Calculated properties

We ran r²SCAN on Al2NiY [Cmmm, No. 65] and found that its a is 4.177 Å, its cell length b is 17.62 Å, its length of lattice vector c is 3.995 Å, its mass per unit volume is 4.553 g/cm^3, its mean NN distance is 2.565 Å and its minimum interatomic distance is 2.359 Å.